Simulation summary

formula  symmetry  system  theory  result  measured
triclinic Ga₂B₃  P-1  -  DFT (r2SCAN)  ρ 4.63 g cm⁻³; decomposition energy (negative if stable) 69 meV atom⁻¹; cohesion energy 4.78 eV per atom; electronic DOS g(EF) 0.14 per eV per atom  -
tetragonal Al₂TiS₄  P-4m2  -  r2SCAN+rVV10  ρ 3.03 g cm⁻³; decomposition energy (negative if stable) 48 meV atom⁻¹; cohesion energy 4.87 eV per atom; electronic DOS g(EF) 0.07 per eV per atom  -
MnFeSc2O6  Cm  -  r2SCAN+U  ρ 4.46 g cm⁻³; decomposition energy (negative if stable) 5 meV atom⁻¹  -
monoclinic ZrF₄  C2/m  non-spin-polarized  r2SCAN+rVV10  ρ 4.84 g cm⁻³; cohesion energy 5.92 eV per atom  ZrF4 (C2/c): cohesive energy 5.85 eV per atom (heats of formation); ZrF4 (monoclinic, C2/c): density 4.6 g/cm³ (single crystal)